First-principles data

With r²SCAN+rVV10, we obtain for Ir2CoAl4 (space group R-3m) a density of states within about 0.2 eV of the Fermi level of 0.512 states/eV per atom.

Calculations on Ni substituting for Si in MgSiO3 post-perovskite (space group Cmcm) (1 in 6) with DD-RSH-CAM (remark: doubtful) yield a calculated widest gap near the Fermi level of 4.830 eV. When undoped MgSiO3 (enstatite, Pbca) is measured, the band gap is 8.8 eV (300 K, normal-incidence specular reflectance).

Calculations on a neutral In vacancy (site 1 of 2) in Y12In3Al (space group P4/mmm) (32-atom cell, from the pure elements) with r2SCAN yield a formation energy of 4.13 eV.

Calculations on TiAgAl2 (space group P4mm) with r2SCAN yield a calculated band gap of 0.00 eV.

Calculations on the SrMgPt2Sn(100) surface (space group I-4m2) (8.7 Å film) with r2SCAN yield a surface energy of 1.02 J/m2.

Calculations on a Br_S center (site 10 of 10) in Ta2W3S10 (space group P1) (1 in 20) with r²SCAN+D3(BJ) yield a density of states within about 0.4 eV of the Fermi level of 0.275 states/eV per atom.

With PET-MAD-S 1.6+D3(BJ) (machine-learned potential), we obtain for a neutral S vacancy (next to 1 Mg and 3 Zn) in MgZn2S3 (space group P31m) (36-atom cell, from the pure elements) a formation energy of 4.48 eV.

Calculations on the La3Cu2Zn(110) surface (space group P4/mmm) (5.1 Å film) with HSE06 yield a work function of 2.62 eV.

Calculations on MgTl2Cl4 (space group C2/m) with PBEsol yield a hole mass (harmonic mean over directions) of 0.948 m_e, a shear modulus (Hill average) of 10.59 GPa, a Young's modulus (Hill average) of 26.53 GPa, a Poisson's ratio (Hill average) of 0.252 and a longitudinal speed of sound in a polycrystal of 2.462 km/s.

With r²SCAN+rVV10, we obtain for a Pb_Ga center in CdGaNO (space group Pca21) (1 in 8) a calculated widest gap near the Fermi level of 0.510 eV and a calculated gap between filled and empty levels of 0.000 eV.

Calculations on the Pb3Sn2S3Se2(110) surface (space group I4mm) (11.8 Å film) with optPBE-vdW yield a calculated band gap of 1.25 eV.

With PBEsol+DMFT, we obtain for L12 Fe3Ga a largest lasting moment of a d shell in the paramagnet of 1.784 μB and a largest instantaneous moment of a d shell of 2.326 μB.

Calculations on Sc4Tl3InSe8 (space group R-3m) with HSE06 yield a calculated band gap of 0.88 eV.

Calculations on a neutral Se vacancy (site 2 of 3) in Cu3SbSe4 (space group Pmn21) (32-atom cell) with HSE06 yield a density of states within about 0.4 eV of the Fermi level of 0.096 states/eV per atom.

With r²SCAN-L, we obtain for a Te_i^{0} center in Pt2AgTe3 (space group P-3m1) (36-atom cell) (remark: doubtful: a label or description may not fit the structure that was computed) a density of states within about 0.4 eV of the Fermi level of 0.274 states/eV per atom.

With PBEsol, we obtain for a v_Sb^{0} center in Sr3SbBr3 (space group Pm-3m) (28-atom cell, from the pure elements) a formation energy of 3.70 eV.

Calculations on the (10-10) surface of ScAuIn (space group P63/mmc) (8.3 Å film) with PBEsol yield a density of states within about 0.2 eV of the Fermi level of 0.660 states/eV per atom.

With r2SCAN, we obtain for the Sc2HfGa(110) surface (space group P4/mmm) (4.5 Å film) a work function of 3.64 eV.

Calculations on the MgLaNi2Ga2(11-20) surface (space group P-3m1) (8.4 Å film) with PET-OMat-S (machine-learned potential) yield a surface energy of 1.11 J/m2.

With EAM (force field), we obtain for NiAgCu4 (space group P-3m1) a lowest optical phonon at the zone centre (negative if imaginary) of 36.77 cm⁻¹.

With r2SCAN, we obtain for a free-standing 2D crystal of MoVSe4 (space group Pm) (1 layer) a work function of 5.55 eV.

With HSE06, we obtain for the KNaZnO2(110) surface (space group C2/c) (9.7 Å film) a calculated band gap of 2.69 eV.

With r2SCAN, we obtain for the Y3MnAl3Ge2(10-10) surface (space group P-62m) (17.9 Å film) (remark: not the ground state) a density of states within about 0.2 eV of the Fermi level of 0.426 states/eV per atom and a largest spin moment on one atom of 3.215 μB.

Calculations on the (100) surface of Sc3PdO (space group I4/mcm) (12.1 Å film) with HISS (remark: doubtful: it includes the strain energy of another functional's geometry) yield a surface energy of 1.48 J/m2.

With PBEsol, we obtain for a Pd_Cu center in MgTiCu4In2 (space group P4/mmm) (1 in 16) a substitution energy of -1.06 eV.

With r²SCAN+SOC, we obtain for CsK2Cl3 (space group Immm) (remark: doubtful) a hole mass (harmonic mean over directions) of 1.712 m_e.

Calculations on a neutral Te vacancy (site 2 of 2) in La8P3NTe4 (space group R-3m) (32-atom cell) with r2SCAN yield a mean outward shift of the defect site's first shell of neighbours of -0.040 Å and a largest shift of a host atom of 0.076 Å.

With r2SCAN, we obtain for Pb8Sn8Se4SbTe11 (space group R3m) a lattice constant a of 8.951 Å and a lattice constant c of 44.13 Å.

With r²SCAN+rVV10, we obtain for the CsInBr3(110) surface (space group Fm-3m) (12.1 Å film) an ionization potential of 5.16 eV.

Calculations on a Cd_In center (site 2 of 2) in TlInBr3 (space group R3) (1 in 6) with r2SCAN (remark: doubtful: the moment doesn't fit the electron count, so bands are partly filled on this k-mesh) yield a net spin moment of the cell of 0.556 μB and a largest spin moment on one atom of 0.156 μB.

Calculations on a v_In^{0} center (site 2 of 3) in Rh5In7 (space group I4mm) (36-atom cell) with PBEsol yield a density of states within about 0.4 eV of the Fermi level of 0.607 states/eV per atom.

With rVV10, we obtain for P substituting for Se (site 5 of 5) in Hf3ZrSe5Te3 (space group Cm) (10% P) a lattice constant a of 26.52 Å, a lattice constant b of 3.850 Å, a lattice constant c of 6.718 Å, a mean distance from the doped site to its 3 nearest neighbours of 2.546 Å and a change in volume per atom of -1.627 %.